Simulation summary

triclinic C8H12O4 in P-1
functional: r²SCAN+D3(BJ)
distance from O to its farthest first-shell neighbor: 1.217 angstrom

orthorhombic Fe2Sr2O5 in Pbcm, +1.6% uniaxial strain along [010]
functional: r²SCAN
distance from O to its farthest first-shell neighbor: 1.979 angstrom
average lateral strain: -0.353 %

M'-type lutetium tantalate, +0.75% biaxial strain in the (010) plane
functional: r²SCAN
distance from O to its farthest first-shell neighbor: 1.983 angstrom
strain perpendicular to the (010) plane: -0.797 %

monoclinic C2H8MgN2O4S2 in P21/c, at 4 GPa
functional: HSE06+D3
distance from O to its farthest first-shell neighbor: 0.986 angstrom
volume change: -17.63 %

moganite (silica) in C2/c, -3% uniaxial strain along [100]
functional: r²SCAN
distance from O to its farthest first-shell neighbor: 1.620 angstrom
average lateral strain: 0.392 %

triclinic SnTiMg4O8 in P-1, -0.5% biaxial strain in the (001) plane
functional: r²SCAN
distance from O to its farthest first-shell neighbor: 2.241 angstrom
strain perpendicular to the (001) plane: 0.354 %

triclinic C4H12F4O2Se2Sn2 in P-1
functional: r²SCAN+D3(BJ)
distance from O to its farthest first-shell neighbor: 1.715 angstrom

thoreaulite (SnTa2O6), -1.5% biaxial strain in the (010) plane
functional: HSE06
distance from O to its farthest first-shell neighbor: 2.131 angstrom
strain perpendicular to the (010) plane: 1.255 %

orthorhombic C5H6IN3O2 in P212121, at 1 GPa
functional: r²SCAN+D3(BJ)
distance from O to its farthest first-shell neighbor: 1.230 angstrom
volume change: -6.396 %

monoclinic C6H5ClN2O2 in Pc, at 0.5 GPa
functional: rVV10
distance from O to its farthest first-shell neighbor: 1.275 angstrom
volume change: -3.198 %

monoclinic C14H8O2 in P21/c, at 0.5 GPa
functional: HSE06+D3
distance from O to its farthest first-shell neighbor: 1.224 angstrom
volume change: -3.871 %

orthorhombic BiInO3 (bismuth indate) in Pna21, +0.8% uniaxial strain along [010]
functional: r²SCAN
distance from O to its farthest first-shell neighbor: 2.525 angstrom
average lateral strain: -0.251 %

monoclinic O (oxygen) in C2/m, at 3 GPa
functional: r²SCAN+D3(BJ)
distance from O to its farthest first-shell neighbor: 1.221 angstrom
volume change: -11.19 %

orthorhombic BaTi2O5 (barium dititanate) in Pnma, +0.75% biaxial strain in the (100) plane
functional: r²SCAN
distance from O to its farthest first-shell neighbor: 2.016 angstrom
strain perpendicular to the (100) plane: -0.960 %

orthorhombic SrSnO3 (strontium stannate) in Imma, at 7.5 GPa
functional: HSE06
distance from O to its farthest first-shell neighbor: 2.028 angstrom
volume change: -4.092 %

monoclinic Zn7MgO8 in Cm, -1.6% biaxial strain in the (100) plane
functional: r²SCAN
distance from O to its farthest first-shell neighbor: 1.979 angstrom
strain perpendicular to the (100) plane: 1.903 %